1. cubic HfIrCu4 [F-43m]: sX-LDA D(E) averaged from about 0.2 eV below to about 0.2 eV above EF 0.579 states/eV per atom
2. LaMn2Ge2N [Cmmm], +2% biaxial strain in the (001) plane: r2SCAN meta-GGA D(E) averaged from about 0.4 eV below to about 0.4 eV above EF 0.508 states/eV per atom, ω_max(Γ) of the simulation cell 340.1 cm⁻¹, largest single-site spin moment (m_max) 3.251 Bohr magnetons, energy relative to the unstrained structure 7.774 meV/atom, mean in-plane normal stress in the tension-positive convention 3.615 GPa
3. Zn2Cu3Ge [R-3m]: SG4 D(E) averaged from about 0.2 eV below to about 0.2 eV above EF 0.271 states/eV per atom
4. tetragonal CaPtGaAl2 [I4mm]: DFT (PBEsol) product of resistivity and electron mean free path in the ab plane 11.61 10⁻¹⁶ Ω m², ρ0 × λ (∥ c) 12.52 10⁻¹⁶ Ω m², Hill-averaged Poisson ratio 0.314, longitudinal acoustic velocity (polycrystalline average) 4.638 km/s, polycrystalline transverse sound velocity 2.418 km/s, Debye temperature from elastic wave velocities 302.2 K
5. orthorhombic Na2CdBr4 [Cmmm]: DFT (PBEsol) Debye temperature from elastic wave velocities 163.7 K
6. K2Ag2SeTe [P-6m2]: HSE06 hybrid DFT CBM effective mass 0.14 mₑ
7. trigonal Sr3Ag2Cu2P4 [P-3m1]: HSE06 hybrid DFT V/N 22 Å^3/atom
8. BiN2F5 [Immm], +1.2% shear strain between [010] and [100]: evGW0@r²SCAN calculated lowest direct bandgap 7.040 eV
9. tetragonal RbMgAgTe2 [I-4m2]: PET-OMat-S (machine-learned potential) Hill shear modulus 8.11 GPa, Hill-averaged Young's modulus 21.31 GPa, C11 45.77 GPa, C12 6.96 GPa, C13 10.20 GPa, C33 28.13 GPa
10. ZrIrNiSi2 [I-4m2]: HISS V/N 14 Å^3/atom
11. In4Se3S [R3m], at 0.5 GPa: r²SCAN+D3(BJ) calculated energy gap 0.9 eV
12. monoclinic Cu2CdSiSe2Te2 [C2]: MGGAC hole effective mass mh* harmonically averaged over directions 0.354 mₑ